m-zirconium oxide, pair made of a F interstitial defect and Nb on the Zr site, charge +1, spin 1/2, about C1 symmetry, nucleus: Zr with 7 O at 2.07 to 2.26 Å, 2.2 Å from the atom with the most spin
functional: DD-PBE0 on HSE06 geometries
remark: a lower, rearranged state exists
quadrupole coupling eQVzz/h of ⁹¹Zr: -34.9 MHz
net spin on the atom (in its Voronoi cell): -0.016 electrons

ordered Hf0.5Zr0.5O2 [Pc], pair made of Sc on the Hf site and Ga on the Hf site, polar orthorhombic phase, Hf and Zr in alternate (001) planes, charge -1, spin 1/2, about C1 symmetry, nucleus: Zr with 7 O at 2.02 to 2.34 Å, 2.34 Å from the atom with the most spin
functional: r2SCAN on HSE06 geometries
remark: this charge is never the stable one
quadrupole coupling eQVzz/h of ⁹¹Zr: -43.0 MHz
net spin on the atom (in its Voronoi cell): -0.008 electrons